Computed values

According to DFT (r2SCAN), Cu3LaSi [Cmcm] has a formation energy of -0.4 eV/atom. According to r2SCAN+rVV10, Y2As [Pnma] has a formation energy of -1.1 eV/atom.